Simulation summary

Q: What does B2GP-PLYP-D3(BJ)//ωB97X-D3(BJ) give for the gas-phase dissociative electron attachment e⁻ + SeCl(NEt2) → Se(NEt2)⁻ + Cl (remark: not checked against measurements)?
A: The 0 K thermochemical threshold energy is 1.05 eV.

Q: What does PW6B95-D3(BJ)//ωB97X-D3(BJ) give for the reactant complex of the gas-phase ligand exchange Cu(P(CH3)3)(acac) + SiH2Cl2 → Cu(P(CH3)3)Cl + SiH2ClOC(CH3)(CHC(CH3)(O)) (singlet; acac: acetylacetonate) (remark: not checked against measurements)?
A: The H(298 K) − ΣH(free reactants, 298 K) is -42.8 kJ mol⁻¹.

Task: estimate the r2SCAN + T-matrix result for the H interstitial in cubic boron nitride (charge +1) (remark: not checked against measurements; the defect's scattering is probably a little low; a charged defect's resonance can depend on the cell's size; rough, as an atom is too loosely held to be harmonic).
Answer: lowest phonon resonance frequency (sharp or broad resonance) in the scattering phase shifts 9.4 THz

Q: What does HSE06 give for B on Se's site in MgZn7Se8 (F-43m) (an ordered alloy, on the 16e site with 4 Zn neighbours at a mean 2.47 Å)?
A: The B–Zn nearest-neighbour bond length for charge -1 is 2.05 Å, the B dopant offset from the lattice site at q = -1 is 0.12 Å, the B–Zn nearest-neighbour bond length for charge -2 is 2.04 Å and the B dopant offset from the lattice site at q = -2 is 0.03 Å.

Q: What does binary-encounter-Bethe (BEB) theory on Hartree-Fock orbitals with an ωB97M-V threshold give for gaseous ZnCl(acac) (name: (acetylacetonato)chlorozinc) (remark: this method missed its lab check)?
A: The peak value of the total electron ionisation cross-section Q_ion is 18.4 Å².

Task: estimate the r2SCAN+rVV10 with spin–orbit coupling result for an adatom of Ti on free-standing monolayer WS2 (2H) under 2% biaxial compression (remark: such values missed their lab check).
Answer: (2+/+) thermodynamic transition level above the valence band edge -0.33 eV, (2+/+) thermodynamic transition level below the conduction band edge 2.09 eV and charge-state transition energy E(+2/+1) on the absolute vacuum scale -5.98 eV

Task: estimate the ωB97X-D3(BJ) result for the encounter complex for gas-phase conversion of RuHCl(CO)3 and AlH3 into RuH2(CO)3 and AlH2Cl by ligand exchange (singlet).
Answer: ΔS(298 K, 1 bar) relative to separated reactants -159.3 J/(mol K), Ru–Al bond length (additional bond between the reactants) 2.47 Å, order of the additional ruthenium-aluminum bond between the two reacting species from Mayer analysis 0.60, H–Al bond length (additional bond between the reactants) 1.86 Å, order of the additional hydrogen-aluminum bond between the two reacting species from Mayer analysis 0.36 and total Hirshfeld charge of the reactant 1 fragment 0.04 e

Task: estimate the r2SCAN result for an In atom (with a share of the trapped electrons; neighbours O at 2.14, 2.20 and 2.21 Å; nearest metal Zn at 2.57 Å; 1.72 Å from the defect) at an O vacancy holding one H (charge -1; as H on metal; the missing O was bonded to 1 In, 1 Ga and 2 Zn; nearest metals In at 1.7 Å, Zn at 2.1 Å, Zn at 2.2 Å, Ga at 2.6 Å and Ga at 3.5 Å) in a-InGaZnO (In:Ga:Zn = 1:1:2) (remark: not checked against measurements; a learned potential made the glass; metals trap two of the electrons, and in HSE06 such forms are almost never as stable as charge +1; without the cell's charged background, about 0.2 eV higher per unit of positive charge; with the core hole its sign may differ).
Answer: initial-state In 1s core-level binding energy shift relative to the In average in the defect-free film 0.31 eV and initial-state In 1s core-level shift (CLS) from the same atom's binding energy in the pristine structure -0.16 eV

Q: What does r2SCAN give for a Zn atom (bonded to 4 O; 2.56 Å from the defect) at interstitial H (charge +1; as a hydroxyl; nearest metals In at 2.4 Å, Zn at 2.6 Å, In at 2.6 Å, In at 2.9 Å and Ga at 3.0 Å) in a-InGaZnO (In:Ga:Zn = 3:1:1) (remark: such values missed their lab check; a learned potential made the glass)?
A: The C_Q (e²qQ/h) of ⁶⁷Zn is -15.4 MHz and the asymmetry parameter η of the electric field gradient tensor is 0.69.

Task: estimate the PBE0-D3(BJ)//ωB97X-D3(BJ) result for Ta(CH3O)Cl4 + CH3OH → Ta(CH3O)2Cl3 + HCl (gas-phase protonolysis) (remark: the same calculation in ωB97M-V missed its lab check on transition metals' reaction enthalpies).
Answer: enthalpy of reaction at 298 K -22.2 kJ mol⁻¹

Q: What does r2SCAN+rVV10 give for a Cr atom (bonded to 6 C) of intact adsorbed Cr(CO)6 on bare Mo(110) (coverage 0.89 per nm²)?
A: The d_min(Cr–C) is 1.89 Å, the length of the longest chromium–carbon bond is 2.03 Å and the height z (z = 0 at the top heavy atom of the adsorbate-free surface) is 2.4 Å.

Task: estimate the transition-state theory on r2SCAN+rVV10 result for the etch step (*N)2SiF2 + HCl(g) → (*N)SiClF2 + *NH (HCl breaking the Si-N back bond; once the site has reacted with 1 HF) on amorphous Si3N4 with 4.3 NH2 and 4.3 NH per nm² (at the Si that starts bonded to F at 1.59, F at 1.61, N at 1.73 and N at 1.75 Å, whose 1.73 Å bond breaks, 1.16 nm² cell) (remark: this method missed its lab check on barriers; a higher saddle may lie on the way; a proton is already shared or passed in the adsorbed state; its edge-sharing tetrahedra may be unusually reactive; one patch of a glass that a learned potential made; one site of one small amorphous model; the surface is metastable, as it has a lower form).
Answer: log10(k/s⁻¹) for barrier crossing from the adsorbed state at 25 °C -18.7, log10(k/s⁻¹) for barrier crossing from the adsorbed state at 250 °C -5.5 and log10(k/s⁻¹) for barrier crossing from the adsorbed state at 600 °C 1.6